Calculated properties

| formula | symmetry | case | theory | remark | formation energy [eV] |
|---|---|---|---|---|---|
| ZnCdMg6O8 | No. 65 | neutral hydrogen interstitial, 32-atom cell, μ_i = μ_i(pure element) | DFT (PBEsol) | - | 2.4 |
| Pb7S6Se | No. 148 | neutral sulfur antisite on the lead site (next to 5 S and 1 Se), 28-atom cell, μ_i = μ_i(pure element) | HSE06 hybrid DFT | doubtful | 2.4 |
| La4RhGa3 | Pmm2 | neutral Rh vacancy, 32-atom cell, from the pure elements | HSE06 hybrid DFT | doubtful: it includes the strain energy of another functional's geometry | 2.1 |
| Y8Si5As | No. 82 | neutral yttrium vacancy (site 1 of 2), 28-atom cell, μ_i = μ_i(pure element) | r2SCAN+rVV10 | - | 3.0 |
| TiZrHf2O8 | No. 111 | neutral oxygen vacancy (3-fold site), 24-atom cell, μ_i = μ_i(pure element) | DFT (PBEsol) | - | 5.9 |
| La6GeP2Te3 | No. 2 | neutral lanthanum vacancy (next to 2 Ge, 1 P and 3 Te), 36-atom cell, μ_i = μ_i(pure element) | SG4 | doubtful: it includes the strain energy of another functional's geometry | 4.5 |
| KRb2At3 | No. 164 | neutral potassium vacancy, 24-atom cell, μ_i = μ_i(pure element) | DFT-LDA | doubtful: it includes the strain energy of another functional's geometry | 4.2 |
| ScSbSe2Te | No. 1 | neutral scandium vacancy (next to 6 Se), 30-atom cell, μ_i = μ_i(pure element) | rVV10 | - | 5.1 |
| Ta3Mo | Fm-3m | neutral Ta vacancy (next to 8 Ta), 32-atom cell, Ta-rich | r2SCAN meta-GGA | - | 2.6 |
| In5NP4 | No. 82 | neutral indium vacancy (next to 1 N), 30-atom cell, μ_i = μ_i(pure element) | N12 | doubtful: it includes the strain energy of another functional's geometry | 3.4 |
| AuSr2 | No. 58 | neutral gold vacancy, 24-atom host supercell, Au-rich regime | DFT (PBEsol) | - | 1.5 |
| Pd3ScMg2 | No. 123 | neutral palladium antisite on the magnesium site, 24-atom cell, μ_i = μ_i(pure element) | DFT-LDA | doubtful: it includes the strain energy of another functional's geometry | 0.8 |
| Hf4SSe3Te4 | No. 6 | neutral hafnium vacancy (site 2 of 4), 24-atom cell, μ_i = μ_i(pure element) | rev-vdW-DF2 | doubtful: it includes the strain energy of another functional's geometry | 4.7 |
| Rh2LaCa | No. 123 | neutral lanthanum antisite on the calcium site, 32-atom cell, μ_i = μ_i(pure element) | PET-OMAD-S (machine-learned potential) | - | -0.9 |
| Pd9Cu2Zn | P4/mmm | neutral H interstitial, 48-atom cell, from the pure elements | HSE06 hybrid DFT | doubtful: it includes the strain energy of another functional's geometry | -0.2 |
| ordered Cs0.5Rb0.5H | No. 123 | neutral cesium self-interstitial, 32-atom cell, μ_i = μ_i(pure element) | DFT-LDA | doubtful: it includes the strain energy of another functional's geometry | 3.2 |
| ZnCu2GeS2Te2 | No. 42 | neutral germanium vacancy, 32-atom cell, μ_i = μ_i(pure element) | WC | doubtful: it includes the strain energy of another functional's geometry | 1.5 |
| BaTeI | C2/m | neutral Ba vacancy, 30-atom cell, from the pure elements | r2SCAN meta-GGA | - | 5.7 |
| AlPd6Mn | No. 123 | neutral carbon interstitial, 32-atom cell, μ_i = μ_i(pure element) | DFT (PBEsol) | - | 1.0 |
| Ga4B3As7 | No. 8 | neutral arsenic vacancy (site 6 of 7), 42-atom cell, μ_i = μ_i(pure element) | DFT-LDA | doubtful: it includes the strain energy of another functional's geometry | 2.1 |
| Ir4La2SbAs3 | No. 115 | neutral iridium vacancy (site 2 of 3), 30-atom cell, μ_i = μ_i(pure element) | r2SCAN meta-GGA | - | 0.2 |
| In5Ag8Ni | No. 6 | neutral indium vacancy (site 5 of 5), 28-atom cell, μ_i = μ_i(pure element) | r2SCAN meta-GGA | - | 0.7 |
| NbFeCo4 | F-43m | neutral Nb-on-Fe antisite, 24-atom cell, from the pure elements | OFR2 | doubtful: it includes the strain energy of another functional's geometry | -0.1 |
| In6ScCa | No. 123 | neutral calcium self-interstitial, 32-atom cell, μ_i = μ_i(pure element) | optB88-vdW | doubtful: it includes the strain energy of another functional's geometry | 2.4 |
| GaZnIr2 | No. 123 | neutral gallium vacancy, 32-atom cell, μ_i = μ_i(pure element) | DFT (PBEsol) | doubtful | 3.2 |
| AgLa2Si3 | No. 187 | neutral lanthanum vacancy, 24-atom cell, μ_i = μ_i(pure element) | MACE-MPA-0 (machine-learned potential) | - | 4.0 |
| NbVGe2Sb2 | P4mm | neutral Nb vacancy, 24-atom cell, from the pure elements | HSE06 hybrid DFT | doubtful: it includes the strain energy of another functional's geometry | 2.9 |
| AlCd2AgSe4 | No. 121 | neutral aluminum vacancy, 32-atom cell, μ_i = μ_i(pure element) | PET-MAD-S 1.6 (machine-learned potential) | - | 5.1 |
| Ti2Pt9Ge | P4/mmm | neutral Pt vacancy (site 1 of 4), 24-atom cell, from the pure elements | SCAN | doubtful: it includes the strain energy of another functional's geometry | 0.8 |
| AlAg2Y3 | No. 164 | neutral yttrium antisite on the aluminum site, 36-atom cell, μ_i = μ_i(pure element) | DFT (PBEsol) | - | 2.4 |
| Rb4TlF5 | I4 | neutral Tl vacancy, 40-atom cell, from the pure elements | DFT (PBEsol) | - | 1.8 |
| ZrMnCuS4 | No. 74 | neutral zirconium vacancy, 28-atom cell, μ_i = μ_i(pure element) | HSE06 hybrid DFT | doubtful: it includes the strain energy of another functional's geometry | 8.6 |